First-principles data

Formula; Space group; Theory; Remark; Average DOS within approximately ±0.4 eV of the Fermi level [states/eV per atom]
Ta5V2C6Si; R3m, #160; r2SCAN meta-GGA; -; 0.448
VCoSi; Pnma, #62; PW91; doubtful: the average over energy may be far from the value at the Fermi level itself, and can even change the other way; 0.751